Within r²SCAN+U, Co2F5 (C2) is found to have a density ρ of 4.12 g cm⁻³ and a decomposition energy ΔE_d (compound minus competing phases) of 52 meV/atom.
monoclinic Ba₂SbCl (P2₁/c, No. 14) was studied in r²SCAN+rVV10, where its density ρ equals 4.58 g cm⁻³, its decomposition energy ΔE_d (compound minus competing phases) equals 52 meV/atom and its cohesive energy equals 4.09 eV atom⁻¹.
Within r²SCAN+U, monoclinic In₄VF₇ (Cm, No. 8) is found to have a density ρ of 4.66 g cm⁻³ and a decomposition energy ΔE_d (compound minus competing phases) of 69 meV/atom.
hexagonal Lu₅Sn₃ (P6₃/mcm, No. 193) was studied in r²SCAN, where its density ρ equals 9.78 g cm⁻³, its decomposition energy ΔE_d (compound minus competing phases) equals -101 meV/atom, its cohesive energy equals 4.67 eV atom⁻¹ and its electronic density of states at the Fermi level N(E_F) equals 0.50 per eV per atom.